Crystal  Symmetry  System  Functional  Remark  E_vac − EF [eV]
Nb4MoGe3  I4/mcm, tetragonal  (101) surface plane, 11.3 Å film  r2SCAN  -  4.06
IrRhCoAl3  P4mm, tetragonal  (110) surface plane, 8.3 Å film  r2SCAN+rVV10  -  4.99
ZnBi2F12  -  neutral vacant F site (Va(F)) (site 1 of 6) in a sheet, 30-atom cell  LDA  doubtful  8.94
Zr2WSi2  P4/mbm, tetragonal  (100) surface plane, 10.0 Å film  HSE06  -  3.93
HgGeSb2  I-42d, tetragonal  (110) surface plane, 9.0 Å film  LDA  -  4.56
ordered W0.5Mo0.5GeSi  Amm2, orthorhombic  (010) surface plane, 9.2 Å film  N12  -  4.08
Ti2ZnAl  P4/mmm  (110) surface, 7.9 Å film  MS1  -  3.97
Hf3Zr2Ti2N7  C2/m, monoclinic  (100) surface plane, 9.8 Å film  PBEsol  -  2.87
CaLaS2  -  (110) film, about 12 Å thick ({100} on the underlying cubic axes), with Mg for the outermost Ca  PBEsol+SOC  -  2.63
ordered Hf0.75Ti0.25Se2  -  neutral vacant Se site (Va(Se)) (site 2 of 4) in a sheet, 36-atom cell  PBEsol  -  4.97
ThNiAl  P-62m, hexagonal  (10-10) surface plane, 6.0 Å film  HSE06  -  2.90
Cu5Zn6  Immm, orthorhombic  (010) surface plane, 9.4 Å film  r2SCAN  -  4.29
TaRh3  -  film with its surfaces parallel to the (0001) planes, about 11 Å thick, with Cu for the outermost Rh  HSE06  -  4.44
TiCoAl  Cmcm, orthorhombic  (001) surface plane, 10.0 Å film  mBEEF  -  4.18
Zr2TiN2  C2/m  (010) surface, 4.6 Å film  HSE06  -  3.09
ZrAuGe2  P4/nmm, tetragonal  (100) surface plane, 13.6 Å film  r2SCAN  -  4.55
AgCuF3  Pnma, orthorhombic  (100) surface plane, 5.5 Å film  WC  -  6.21
RhCoAl2  Fm-3m, cubic  (110) surface plane, 8.2 Å film  MS-B86bl  -  4.79
LaZnNiGe2  I-4m2, tetragonal  (100) surface plane, 4.1 Å film  r2SCAN  -  3.86
CaScSe2  P4/nmm, tetragonal  (100) surface plane, 7.9 Å film  PBEsol  -  2.90
Hf3Rh2NiGa3  P-62m, hexagonal  (10-10) surface plane, 12.3 Å film  r2SCAN  -  4.00
MoRh2Al  P4/mmm, tetragonal  (110) surface plane, 7.9 Å film  v2-sregTM  -  4.73
Nb3Si2  P4/mbm  (101) surface, 10.8 Å film  PBEsol  -  3.91
Mg2RuGa  P63/mmc, hexagonal  (10-10) surface plane, 11.2 Å film  r2SCAN+SOC  -  3.63